Simulation summary

We ran r2SCAN meta-GGA on an ordered alloy formed by replacing 1 out of every 16 W atoms with Rh in tungsten in Im-3m (W15Rh (Pm-3m), neutral cell, [100] uniaxial tension with lateral and shear stresses relaxed) and found that its bond length d of the most stretched W–W pair at a tensile strain of 0% is 3.180 Å, its bond length d of the most stretched W–W pair at a tensile strain of 1% is 3.213 Å, its bond length d of the most stretched W–W pair at a tensile strain of 2.5% is 3.264 Å, its bond length d of the most stretched W–W pair at a tensile strain of 5% is 3.349 Å, its bond length d of the most stretched W–W pair at a tensile strain of 7.5% is 3.435 Å and its bond length d of the most stretched W–W pair at a tensile strain of 10% is 3.529 Å.